First-principles data

The neutral Li interstitial (Liᵢ) in triclinic Pb₇S₂Se₃Te₂ [No. 2] (28-atom simulation cell, with respect to the elemental phases) was studied in MS1 (remark: doubtful: it includes the strain energy of another functional's geometry), where its formation enthalpy equals -0.44 eV.
Within r2SCAN+rVV10, a neutral Ru-on-Nb antisite (RuNb) in tetragonal MnNbRu₂ [No. 123] (32-atom simulation cell, with respect to the elemental phases) is found to have a formation enthalpy of 2.50 eV.
Within OFR2, the neutral H interstitial (Hᵢ) in tetragonal CaMgSr₁₄ [No. 123] (32-atom simulation cell, with respect to the elemental phases) (remark: doubtful: it includes the strain energy of another functional's geometry) is found to have a formation enthalpy of -0.82 eV.
Within DFT-HSE06, a neutral La-on-Y antisite (LaY) in monoclinic Al₇Cu₂LaY₂ [No. 12] (36-atom simulation cell, with respect to the elemental phases) (remark: doubtful: it includes the strain energy of another functional's geometry) is found to have a formation enthalpy of 0.36 eV.
Within DFT-PBEsol, the neutral B interstitial (Bᵢ) in orthorhombic NiPTa [No. 62] (24-atom simulation cell, with respect to the elemental phases) is found to have a formation enthalpy of 3.22 eV.
A neutral S vacancy defect (VS) (next to 2 Cd and 2 Hg) in tetragonal CdHg₂S₃ [No. 119] (30-atom simulation cell, with respect to the elemental phases) was studied in DFT-r2SCAN, where its formation enthalpy equals 1.91 eV.
Within MS0, a neutral Zn-on-W antisite (ZnW) in cubic HfWZn₄ [No. 216] (24-atom simulation cell, with respect to the elemental phases) (remark: doubtful: it includes the strain energy of another functional's geometry) is found to have a formation enthalpy of -0.47 eV.
A neutral Al-on-Zn antisite in Cu3ZnAl2 [Imma] (24-atom cell, from the pure elements) was studied in DFT-HSE06 (remark: doubtful: it includes the strain energy of another functional's geometry), where its formation enthalpy equals 0.19 eV.